Simulation summary

amorphous In-Ga-Zn oxide (In:Ga:Zn = 5:1:3), Zn atom (bonded to 4 O; 3.20 Å from the defect) at an O vacancy holding one H (charge -1; as H on metal; the missing O was bonded to 3 In and 1 Zn; nearest metals In at 1.7 Å, Zn at 2.1 Å, In at 2.5 Å, In at 2.6 Å and In at 3.4 Å) / LAK on r2SCAN geometries (remark: such values missed their lab check; a learned potential made the glass; it may ionize in a larger cell; metals trap two of the electrons, and in HSE06 such forms are almost never as stable as charge +1) / C_Q(⁶⁷Zn) 18.0 MHz
amorphous InGaZnO4 of low density (4.75 g/cm³), Zn atom (bonded to 4 O; 2.60 Å from the defect) at interstitial H (charge +1; as a hydroxyl; nearest metals Zn at 2.6 Å, Zn at 2.6 Å and In at 3.1 Å) / HSE06 on r2SCAN geometries (remark: such values missed their lab check; a learned potential made the glass; the sign means little, as η is near 1) / C_Q(⁶⁷Zn) -15.5 MHz